Calculated properties

compound & symmetry & system & theory & strain normal to the (0001) plane [%] \\
\hline
zirconium monocarbide & P6$_3$mc & -2% biaxial strain in the (0001) plane & DFT (PBEsol) & 3.227 \\
AgLaNCl & R3m & +3% biaxial strain in the (0001) plane & DFT (PBEsol) & -3.328 \\
wurtzite carborundum & - & +2% biaxial strain in the (0001) plane & DFT (PBE) & -0.356 \\
MgZn$_2$O$_3$ & P3m1 & +0.75% biaxial strain in the (0001) plane & DFT (r2SCAN) & -0.835 \\
Nb$_5$MoC$_3$N$_3$ & P3m1 & +0.75% biaxial strain in the (0001) plane & DFT (r2SCAN) & -0.414 \\
C5Si & P3m1 & +0.75% biaxial strain in the (0001) plane & DFT (PBEsol) & -0.150 \\
TiSiC2 & P3m1 & +0.75% biaxial strain in the (0001) plane & DFT (PBEsol) & -1.089 \\
Sc$_3$Al$_2$N$_5$ & R-3m & -1.2% biaxial strain in the (0001) plane & DFT (PBEsol) & 0.470 \\